First-principles data

HSE06 gives BaSr7Ti4Tc4O24 (space group Pmmm) a calculated band gap of 2.5 eV.

r2SCAN predicts that Cs4BaAu6 (space group R-3c) has a formation energy of -0.4 eV/atom.

r2SCAN+U predicts that LaFeF₆ (lanthanum iron fluoride) (space group C2/m, no. 12) has a net magnetic moment of 0.0 μB/atom.

HSE06 predicts that Mg₃(BO₃)(CO₃)(OH) (space group P2₁, no. 4) has a calculated least direct gap of 7.07 eV, a density of 2.91 g/cm³ and an energy above competing phases of 33 meV/atom.

HSE06 predicts that Cu₂VO₅ (copper vanadium oxide) (space group P-1, no. 2) has a net magnetic moment of 0.1 μB/atom.

r2SCAN gives BaCu3Ga5 (space group P21/m) a formation energy of -0.3 eV/atom.

r2SCAN+rVV10 gives HgS₂ (mercury sulfide) (space group P-42₁m, no. 113) a formation energy of -0.1 eV/atom.

r2SCAN predicts that Ba₈Sc₂Cr₄Hf₅Ge₂V₂O₂₀ (space group P4/mmm, no. 123) has a formation energy of -2.9 eV/atom.

the learned potential PET-OMat, at its own relaxed structure and not DFT's gives Nd₂Zr₃N₃ (neodymium zirconium nitride) (space group P-3, no. 147) a volume in a learned potential, at its own relaxed structure of 18.07 Å³ per atom, a formation energy in a learned potential, at its own relaxed structures of -1.261 eV per atom and an energy above rivals in a learned potential, at its own relaxed structures of 57 meV per atom.

r2SCAN predicts that YAu₂O₄ (yttrium gold oxide) (space group C2/c, no. 15) has a net magnetic moment of 0.0 μB/atom.

PBEsol+DMFT at 600 K with a fixed double counting, paramagnetic predicts that Ni₃BeSi₄ (nickel beryllium silicide) (space group R-3m, no. 166) has a paramagnet's gap by DMFT of 0.0 eV, a mass enhancement by DMFT of 1.06, an electronic heat capacity coefficient γ by DMFT, per formula unit of 6.3 mJ/(mol K²), a largest instantaneous local moment along one axis by DMFT of 0.97 μB and a paramagnet's largest lasting local moment along one axis by DMFT of 0.02 μB.

r2SCAN gives BaNb₂Co₂As₄ (barium niobium cobalt arsenide) (space group Imma, no. 74) a volume of 22 Å³/atom.